{"formula": "Ca2CuZn2P3", "sg": "P6_3/mmc, #194", "case": "(10-12) surface, terminated by a half-occupied layer of Ca over Cu (out of CuP2), 2 P (out of CuP2), Zn, a half-occupied layer of Ca and Zn", "xc": "r2SCAN meta-GGA", "WF [eV]": 2.88}